| crystal | symmetry | case | theory | smallest-magnitude principal component of the carbon-13 HFC tensor [MHz] | ¹³C hyperfine tensor eigenvalue with the second-largest absolute value [MHz] | A(¹³C) principal value (largest in magnitude) [MHz] | core spin-polarisation contribution to the ¹³C Fermi contact term [MHz] |
|---|---|---|---|---|---|---|---|
| 4H-SiC | #186 | V_Si–Cl_C pair, 4H polytype, charge +1, spin 1, on the hexagonal site of Si and the quasi-cubic site of C, about Cs symmetry, nucleus: C with 3 Si at 1.83 to 1.84 Å, with the most spin, mean of 2 alike | HSE06 | 33.8 | 34.4 | 109 | -28.4 |